{"compound": "bare θ-TaN(0001), ending in Ta", "system": "ordered monolayer of the amine C4H11N (R-NH2 → RNH2*, R = butyl), 3.84 molecules per nm², 2 per cell", "method": "rev-vdW-DF2", "remark": "this kind of calculation missed its lab check; such tilts were far too large", "mean tilt of the tails from the surface normal [degrees]": 45.5}
{"compound": "amorphous In-Ga-O with In:Ga = 1:1", "system": "O atom (bonded to 1 In and 2 Ga; 2.40 Å from the defect) at an O vacancy (charge +2; the missing O was bonded to 1 In and 2 Ga; nearest metals Ga at 1.7 Å, Ga at 1.8 Å, In at 2.1 Å, Ga at 2.9 Å and Ga at 3.2 Å)", "method": "DFT-r2SCAN", "remark": "such values missed their lab check; a learned potential made the glass; includes a lasting rearrangement of the glass", "quadrupole coupling C_Q of ¹⁷O [MHz]": 5.12, "field-gradient asymmetry η": 0.40}
{"compound": "a Ga vacancy near the interface of SiO2 on GaN(1-100)", "system": "0.6 Å into the GaN from interface 2, at a site bonded to 3 N + 1 O", "method": "DFT-HSE06", "remark": "one site in one model", "net spin moment (charge state -2) [μB]": 1, "shortest distance across the vacancy, O-N (charge state -2) [Å]": 2.94, "largest Hirshfeld spin of one atom, on N (charge state -2) [μB]": 0.77}
{"compound": "single-layer HfOF2 with the NbOI2-type structure", "system": "relaxed from a polar start", "method": "r2SCAN+rVV10", "remark": "it has no polar well; another form is lower than the polar one", "lattice constant along the metal-oxygen chain axis [Å]": 3.930, "lattice constant along the halogen-bridged axis [Å]": 6.624, "metal dimerization (long minus short metal-metal distance across the halogen bridges) [Å]": 0.000}